We ran HISS on a (010)-oriented Cs₂Cd₂SPo₂ surface in No. 12 (slab thickness = 7.1 Å) and found that its ionisation energy is 4.97 eV.